Calculated properties

cubic InTi₃ in #221, Ge substituting for In (Ge(In)), site fraction 1/8
functional: DFT (r2SCAN)
density of states within about 0.4 eV of the Fermi level: 1.229 states/eV per atom

α-VSr₂O₄, (100) face, film 9.4 angstroms in thickness
functional: DFT (r2SCAN)
surface energy: 1.16 J/m2

triclinic MoW₃V₃ in #2, (100) face, film 9.2 angstroms in thickness
functional: DFT-LDA
work function: 4.38 eV

PdAuNiSn2 in P3m1, Bi substituting for Sn (next to 3 Ni and 3 Pd), 1 in 12
functional: hybrid DFT (HSE06)
density of states within about 0.4 eV of the Fermi level: 0.270 states/eV per atom

trigonal NiPdK₂H₆ in #164, Fe substituting for Ni (Fe(Ni)), site fraction 1/6
functional: DFT (r2SCAN)
lattice constant a: 5.618 Å
lattice constant c: 4.978 Å
mean distance from the doped site to its 6 nearest neighbours: 1.656 Å
change in volume per atom: 0.319 %

rhombohedral Cu₂NiRu in #160
functional: DFT (r2SCAN)
volume: 11.9 Å³/atom

K2CdSnS4 in C2, I substituting for S (site 2 of 2), 4.17% I
functional: DFT (r2SCAN)
net spin moment of the cell: 1 μB
largest spin moment on one atom: 0.192 μB

orthorhombic ordered Hg₀.₅Zn₀.₅S in #33, (010) face, film 11.9 angstroms in thickness
functional: hybrid DFT (HSE06)
mean distance to the nearest neighbour: 2.359 Å
distance between the film's outermost nuclei: 10.46 Å
shortest distance between two atoms: 2.255 Å

orthorhombic CuPd₂La₂ in #71
functional: DFT (PBEsol)
bulk modulus: 89 GPa

rhombohedral ordered Sn₀.₅GeSi₁.₅N₄ in #160, Sb substituting for Ge (Sb(Ge)) (4-fold site), site fraction 1/4
functional: DFT (PBEsol)
calculated widest gap near the Fermi level: 1.205 eV
calculated gap between filled and empty levels: 0.000 eV

orthorhombic ZnRh₂Y₂ in #71, Al substituting for Zn (Al(Zn)), Al doping level: 16.7%
functional: hybrid DFT (HSE06)
density of states within about 0.4 eV of the Fermi level: 0.387 states/eV per atom

cubic NiAuSb in #216
functional: MACE-MPA-0 (machine-learned potential)
shear modulus (Hill average): 13.22 GPa
Young's modulus (Hill average): 37.97 GPa
elastic constant C11: 128.8 GPa
elastic constant C12: 82.88 GPa
elastic constant C44: 8.98 GPa
Poisson's ratio (Hill average): 0.436

orthorhombic Al₃Ca₄Si in #25, As substituting for Si (As(Si)), site fraction 1/4
functional: DFT (r2SCAN)
lattice constant a: 4.295 Å
lattice constant b: 4.420 Å
lattice constant c: 11.41 Å
mean distance from the doped site to its 2 nearest neighbours: 2.668 Å
change in volume per atom: -0.283 %

orthorhombic InBi₃S₆ in #36, neutral Bi vacancy (V(Bi)) (site 1 of 2), simulation box of 40 atoms
functional: DFT (r2SCAN)
calculated widest gap near the Fermi level: 0.848 eV
calculated gap between filled and empty levels: 0.000 eV

tetragonal Al₃Fe₂ in #139
functional: TPSS
density of states within about 0.4 eV of the Fermi level: 0.891 states/eV per atom
spin polarisation near the Fermi level: -13.53 %
largest spin moment on one atom: 0.113 μB

hexagonal Rh₆CaAs₄ in #187, neutral Rh vacancy (V(Rh)) (4-fold site), simulation box of 33 atoms
functional: DFT (r2SCAN)
mean outward shift of the defect site's first shell of neighbours: -0.050 Å
largest shift of a host atom: 0.076 Å

rhombohedral AlGa₂Pt₄Sr in #166, Na substituting for Sr (Na(Sr)), site fraction 1/4
functional: DFT-LDA
density of states within about 0.4 eV of the Fermi level: 0.372 states/eV per atom

rhombohedral ZnSrC₂O₆ in #148, P substituting for O (P(O)), site fraction 1/24
functional: DFT (PBEsol)
remark: doubtful
calculated widest gap near the Fermi level: 1.895 eV

PdTl2Br4Cl2 in I4/mmm
functional: hybrid DFT (HSE06)
density: 5.521 g/cm³
mean distance to the nearest neighbour: 2.673 Å
lattice constant a: 7.317 Å
lattice constant c: 10.18 Å
mean distance from Cl to its nearest neighbour: 2.313 Å
mean distance from Br to its nearest neighbour: 2.463 Å

rhombohedral NiPtFe₂ in #166, (112̄0) face, film 3.9 angstroms in thickness
functional: DFT (r2SCAN)
work function: 4.58 eV

BiSbTe3 in C2/m
functional: r²SCAN-L
remark: doubtful: it relaxed to a cell whose proportions differ from the given one's by over 8%
density of states within about 0.4 eV of the Fermi level: 0.202 states/eV per atom

monoclinic ZnSr₂NSb in #11, Cd substituting for Zn (Cd(Zn)), site fraction 1/8
functional: DFT-LDA
remark: doubtful: it includes the strain energy of another functional's geometry
substitution energy: 0.58 eV

RhCo8 in I4/mmm, (100) surface, 3.7 Å film
functional: PBEsol+SOC
calculated band gap: 0.00 eV

tetragonal GaZnAu₄Ce in #119
functional: PBEsol+SOC
density of states within about 0.4 eV of the Fermi level: 1.378 states/eV per atom
largest spin moment on one atom: 0.373 μB
largest orbital moment on one atom, in size: 0.387 μB

orthorhombic BaO₃ in #41, (010) face, film 3.6 angstroms in thickness
functional: hybrid DFT (HSE06)
electron affinity: 1.33 eV

hexagonal ordered W₀.₅Mo₀.₅S₀.₅Se₁.₅ in #187, neutral Se on the W site (Se(W)) (next to 6 S), vs. pure elements, 36 atoms/cell
functional: r²SCAN+D3(BJ)
defect formation energy: 5.54 eV

trigonal V₂Nb₂CN₃ in #156, (112̄0) face, film 4.3 angstroms in thickness
functional: PBEsol+DMFT
calculated band gap: 0.00 eV

rhombohedral TlLi₂AsI₆ in #148
functional: DFT (PBEsol)
lowest optical phonon at the zone centre (negative if imaginary): 33.40 cm⁻¹

monoclinic ordered Mg₀.₅Cd₀.₅S₀.₅Se₀.₅ in #8, neutral Se vacancy (V(Se)) (next to 3 Cd and 1 Mg), vs. pure elements, 36 atoms/cell
functional: DFT-LDA
remark: doubtful: it includes the strain energy of another functional's geometry
defect formation energy: 3.24 eV

cubic AgBC₄N₄ in #215, Cl substituting for N (Cl(N)), site fraction 1/16
functional: DD-r²SCANH
calculated widest gap near the Fermi level: 5.112 eV
calculated gap between filled and empty levels: 5.112 eV

tetragonal Pd₄Ti₃Sb₄ in #121
functional: DFT (PBEsol)
volume: 20.7 Å³/atom

tetragonal Zn₂CdSeTe₂ in #119, (100) face, film 10.7 angstroms in thickness
functional: PBEsol+D3
surface energy: 0.49 J/m2